First-principles data

Crystal, Case, Theory, Remark, Result
pristine monoclinic HfO2(001), "surface Hf atom (bonded to 6 O; 0.9 Å below the adsorbate-free surface's top heavy atom) beside reacted iPrOH (split into C3H7O (on Hf) and H (on O)), surface coverage 0.95 nm⁻²", PBEsol ΔSCF on r²SCAN+rVV10 geometries, "its lab check passed, but had no case like this; the surface is metastable, as it has a lower form; other products may be lower; less sure for a transition metal in a compound", core-level Hf 4f7/2 binding-energy shift (relative to the substrate's own line) 0.10 eV
amorphous Ta2O5 with 4.7 OH per nm², "Hf atom (in C4H12HfN2; bonded to 2 N, and to 3 O of the surface) of the adsorbed product of the step O-H* + O-Hf(NMe2)3* → (O)2Hf(NMe2)2* + HNMe2 (earlier: Hf(NMe2)4 binds at O-H and loses NMe2 as HNMe2), coverage 0.79 per nm²", HSE06 ΔSCF on r²SCAN+rVV10 geometries, "not checked against measurements; one small patch, and a learned potential made the glass; the surface is metastable, as it has a lower form; the product may have lower forms; less sure for a transition metal in a compound", core-level Hf 4f7/2 binding-energy shift (relative to Hf bonded to 4 N in gaseous Hf(NMe2)4) 0.33 eV
amorphous SiO2 surface with OH at an areal density of 4.1 nm⁻², "Hf atom (in C12H28HfO4; bonded to 4 O, and to O of the surface) of reacted Hf(OiPr)4 (split into C9H21HfO3 (on O) and C3H7O (on Si)), surface coverage 0.34 nm⁻²", r²SCAN ΔSCF on r²SCAN+rVV10 geometries, "not checked against measurements; one small patch, and a learned potential made the glass; the surface is metastable, as it has a lower form; other products may be lower; less sure for a transition metal in a compound", core-level Hf 4f7/2 binding-energy shift (relative to Hf bonded to 4 O in gaseous Hf(OiPr)4) 0.08 eV; initial-state part of the Hf 4f7/2 shift (relative to Hf bonded to 4 O in gaseous Hf(OiPr)4) 0.61 eV; final-state (screening) part of the Hf 4f7/2 shift (relative to Hf bonded to 4 O in gaseous Hf(OiPr)4) -0.53 eV
bare β-Si3N4(0001), "Hf atom (bonded to 3 N and C, and to 3 N of the surface) of intact adsorbed HfCp(NMe2)3, coverage 0.67 per nm²", PBEsol ΔSCF on r²SCAN+rVV10 geometries, "not checked against measurements; the surface is metastable, as it has a lower form; partly dissociated, with a bond stretched by over 18%; at best metastable, as a reacted form is lower; less sure, as electrons probably drifted into a level that the hole pulls down; less sure for a transition metal in a compound", core-level Hf 4f7/2 binding-energy shift (relative to Hf bonded to 3 N and 5 C in gaseous HfCp(NMe2)3) 1.69 eV
bare C54-phase TiSi2(001), "Hf atom (bonded to 4 N, and to 2 Si of the surface) of intact adsorbed Hf(NEtMe)4, surface coverage 0.64 nm⁻²", PBEsol ΔSCF on r²SCAN+rVV10 geometries, "not checked against measurements; the thin slab distorts; the surface is metastable, as it has a lower form; less sure for a transition metal in a compound", "core-level Hf 4f7/2 binding-energy shift (relative to Hf bonded to 4 N in gaseous Hf(NEtMe)4, after adding the adsorbate-free surface's work function) -0.60 eV"
clean MgO(100) slab, "Hf atom (bonded to 4 N, and to O of the surface) of intact adsorbed Hf(NEtMe)4, surface coverage 0.71 nm⁻²", HSE06 ΔSCF on r²SCAN+rVV10 geometries, not checked against measurements; less sure for a transition metal in a compound, core-level Hf 4f7/2 binding-energy shift (relative to Hf bonded to 4 N in gaseous Hf(NEtMe)4) -0.01 eV